compound & case & functional & remark & result \\
\hline
HBr-covered Ge(100), 4.7 molecules/nm² adsorbed on the clean p(2×2) buckled-dimer reconstruction & removal of one surface atom as GeBr2(g), simulation cell with a 1.28 nm² cross-section parallel to the surface & HSE06//r²SCAN+rVV10 & not checked against measurements; a rebuilt layer, which a real surface needn't reach; an upper bound & removal energy of the most easily removed site found, with surface species providing any ligands 2.00 eV \\
perovskite NaTaO3 & (001) film at -1% biaxial strain, space group Pnma & GGA-PBEsol & not checked against measurements & lowest Γ-point optical phonon frequency (20-atom cell, no LO-TO splitting) 53 cm-1; highest optical phonon frequency at q = 0 (20-atom cell, no non-analytical correction) 946 cm-1 \\
pristine iridium (111) substrate & surface Ir atom (bonded to 9 Ir, and to C and Al of the adsorbate; 0.2 Å above the adsorbate-free surface's top heavy atom) beside intact adsorbed AlMeCl2, coverage 0.98 × 10¹⁴ cm⁻² & RPBE ΔSCF on r²SCAN+rVV10 geometries & its lab check passed, but had no case like this & Ir 4f7/2 core-electron binding energy (CEBE) from E$_{F}$ on a scale anchored to one measured line 60.55 eV; ΔE$_{B}$(Ir 4f7/2) relative to the substrate line -0.26 eV \\
charge-compensated Mo-doped monoclinic ZrO$_{2}$ (P21/c) with Mo on 6.25% of the metal sites and metal vacancies on 3.12% of the metal sites & fully relaxed, single Zr$_{29}$Mo$_{2}$O$_{64}$ SQS & r²SCAN+rVV10 & not checked against measurements & polycrystalline bulk modulus in the Hill approximation 155 GPa; isotropic aggregate shear modulus, (G$_{V}$ + G$_{R}$)/2 87 GPa \\